First-principles data

Formula  Theory  Remark  Result
BaF2(110)/PbS(100), fit 2  r2SCAN+rVV10 with HSE06 band edges  -  valence-band offset (BaF2 minus PbS) -5.09 eV; conduction-band offset (BaF2 minus PbS) 3.30 eV
SnO2(100)/rhombohedral BaTiO3(11-20)  r2SCAN+rVV10 with HSE06 band edges  -  valence-band offset (SnO2 minus BaTiO3) -0.408 eV; conduction-band offset (SnO2 minus BaTiO3) -1.22 eV
GaPO4(0001)/AlPO4(0001)  r2SCAN+rVV10 with HSE06 band edges  -  valence-band offset (GaPO4 minus AlPO4) -0.0959 eV; conduction-band offset (GaPO4 minus AlPO4) -1.22 eV
Fm-3m NaBr(100) on Fm-3m LaP(100), fit 2  r2SCAN+rVV10 with HSE06 band edges  -  valence-band offset (NaBr minus LaP) -3.16 eV; conduction-band offset (NaBr minus LaP) 2.11 eV
trigonal SiO2(10-10)/AlInN2(010) [wurtzite (10-10)]  r2SCAN+rVV10 with HSE06 band edges  -  valence-band offset (SiO2 minus AlInN2) -2.37 eV; conduction-band offset (SiO2 minus AlInN2) 2.98 eV
TlSbTe2(10-14)/InAs(110)  r2SCAN+rVV10 with HSE06 band edges  -  valence-band offset (TlSbTe2 minus InAs) 0.495 eV; conduction-band offset (TlSbTe2 minus InAs) 0.315 eV
BaZrO3(100)/InGaO3(11-20)  r2SCAN+rVV10 with HSE06 band edges  -  valence-band offset (BaZrO3 minus InGaO3) -0.419 eV; conduction-band offset (BaZrO3 minus InGaO3) 0.963 eV
AlP(110)/NdGaO3(100)  r2SCAN+rVV10 with HSE06 band edges  4f levels left out  valence-band offset (AlP minus NdGaO3) 3.25 eV; conduction-band offset (AlP minus NdGaO3) -0.156 eV
CdCl2(0001)/Ge2Sb2Te5(0001), fit 2  r2SCAN+rVV10 with HSE06 band edges  -  valence-band offset (CdCl2 minus Ge2Sb2Te5) -4.15 eV; conduction-band offset (CdCl2 minus Ge2Sb2Te5) 0.379 eV
NaF(100)/K2PtCl6(100)  r2SCAN+rVV10 with HSE06 band edges  -  valence-band offset (NaF minus K2PtCl6) -2.32 eV; conduction-band offset (NaF minus K2PtCl6) 3.59 eV
F-43m InSb(110) on I4mm BaSrTi2O6(100) [perovskite (110)]  r2SCAN+rVV10 with HSE06 band edges  -  valence-band offset (InSb minus BaSrTi2O6) 3.24 eV; conduction-band offset (InSb minus BaSrTi2O6) 0.0207 eV
SnO2(101)/CaPtF6(11-20)  r2SCAN+rVV10 with HSE06 band edges  -  valence-band offset (SnO2 minus CaPtF6) 0.725 eV; conduction-band offset (SnO2 minus CaPtF6) -1.07 eV
CsO(010)/Bi2O2S(110)  r2SCAN+rVV10 with HSE06 band edges  -  valence-band offset (CsO minus Bi2O2S) 0.809 eV; conduction-band offset (CsO minus Bi2O2S) 2.70 eV
CaF2(111)/ScAl3N4(010) [wurtzite (11-20)]  r2SCAN+rVV10 with HSE06 band edges  -  valence-band offset (CaF2 minus ScAl3N4) -4.38 eV; conduction-band offset (CaF2 minus ScAl3N4) 0.0737 eV
Pnma SrGd2O4(100) on C2/m Zn2V2O7(021)  r2SCAN+rVV10 with HSE06 band edges  4f levels left out  valence-band offset (SrGd2O4 minus Zn2V2O7) 2.38 eV; conduction-band offset (SrGd2O4 minus Zn2V2O7) 4.02 eV
SnSe(100) (Pnma)/cubic CuI(110)  r2SCAN+rVV10 with HSE06 band edges  -  valence-band offset (SnSe minus CuI) 0.0379 eV; conduction-band offset (SnSe minus CuI) -1.54 eV
Fm-3m NaBr(100) on R-3m CuCrO2(1-102)  r2SCAN+rVV10 with HSE06 band edges  -  valence-band offset (NaBr minus CuCrO2) -1.62 eV; conduction-band offset (NaBr minus CuCrO2) 0.461 eV
Ca2ZnN2(001)/In2S3(001)  r2SCAN+rVV10 with HSE06 band edges  -  valence-band offset (Ca2ZnN2 minus In2S3) 1.69 eV; conduction-band offset (Ca2ZnN2 minus In2S3) 1.35 eV
CaHBr(001)/LaTaO4(100)  r2SCAN+rVV10 with HSE06 band edges  -  valence-band offset (CaHBr minus LaTaO4) -0.224 eV; conduction-band offset (CaHBr minus LaTaO4) -0.0682 eV
Fm-3m CaSe(100) on P-4m2 InGaAs2(100) [zincblende (110)], fit 2  r2SCAN+rVV10 with HSE06 band edges  -  valence-band offset (CaSe minus InGaAs2) -0.848 eV; conduction-band offset (CaSe minus InGaAs2) 1.44 eV
BiOCl(001)/NaCl(100)  r2SCAN+rVV10 with HSE06 band edges  -  valence-band offset (BiOCl minus NaCl) -0.166 eV; conduction-band offset (BiOCl minus NaCl) -3.49 eV
AlN(10-10)/InF3(10-14)  r2SCAN+rVV10 with HSE06 band edges  -  valence-band offset (AlN minus InF3) 2.28 eV; conduction-band offset (AlN minus InF3) 1.48 eV
cubic CuI(110)/Si(110), fit 2  r2SCAN+rVV10 with HSE06 band edges  -  valence-band offset (CuI minus Si) -0.205 eV; conduction-band offset (CuI minus Si) 1.24 eV
trigonal La2O3(0001)/LaVO4(010)  r2SCAN+rVV10 with HSE06 band edges  -  valence-band offset (La2O3 minus LaVO4) 1.12 eV; conduction-band offset (La2O3 minus LaVO4) 1.28 eV